Simulation summary

According to HSE06@PBE, an isolated sheet of Mo3S4Se2 (both in-plane lattice constants changed by -1%) (remark: doubtful) has an EA of 3.8 eV.

According to DFT (PBE), an isolated sheet of Hf4PtS8SeTe (both in-plane lattice constants changed by +2.25%) has an EA of 5.0 eV.

At the DFT-LDA level, a sheet of Sn2Pb2P2IBr (remark: doubtful) shows an EA of 4.6 eV.

At the r2SCAN meta-GGA level, an isolated sheet of Cl3Sc shows an EA of 4.2 eV.

At the HSEsol level, an isolated sheet of Bi2CdS4 shows an EA of 5.0 eV.

At the HSE06@PBE level, an isolated sheet of ordered MoS0.5Se1.5 (remark: doubtful) shows an EA of 3.8 eV.

According to DFT (PBEsol), an isolated sheet of BiSbTe3 (uniaxially strained in-plane by +0.75%, normal to a shortest lattice vector) has an EA of 4.4 eV.

According to DFT (PBEsol), an isolated sheet of ordered BiAsSe0.5S1.5Te (remark: doubtful) has an EA of 4.8 eV.

According to DFT (PBEsol), an isolated sheet of CdI2 (both in-plane lattice constants changed by +2%) has an EA of 3.9 eV.

At the rSCAN level, an isolated sheet of Pt3S5Se (both in-plane lattice constants changed by +2.25%) (remark: doubtful) shows an EA of 4.9 eV.

At the HSE06@PBE level, an isolated sheet of SSeW (both in-plane lattice constants changed by -1.2%) (remark: doubtful) shows an EA of 3.7 eV.

At the HSE06@PBE level, an isolated sheet of SeTl2 shows an EA of 3.0 eV.